[r2SCAN+rVV10] amorphous GeSe2 network, reaction Ge-Se + HCl → Ge-Cl + H-Se of one molecule with one Ge-Se bond, at one 2.5 Å bond picked for a low transition state, with the attacked Ge bonded to 3 Se, and the leaving Se to 2 Ge at an angle of 93° to the bond, in the product (remark: a learned potential made the glass): distance of the departing selenium atom from the attacked germanium atom = 3.42 Å, distance between the attacked Ge and the Cl of the molecule = 2.31 Å, distance between the Cl of the molecule and the transferred H = 2.24 Å, interatomic distance between the departing Se and the migrating H = 1.49 Å